CaMg4In5 (P4/mmm, No. 123) by r²SCAN => real part of the dielectric constant at a wavelength of 633 nm -17, imaginary relative permittivity (2nk) at 633 nm 16
Ni3RuB2 (C2/m, No. 12) by r²SCAN => Ni 3d projected DOS at the Fermi level (states/eV per Ni atom) 0.72, Ru 4d projected DOS at the Fermi level (states/eV per Ru atom) 1.32, B 2p projected DOS at the Fermi level (states/eV per B atom) 0.18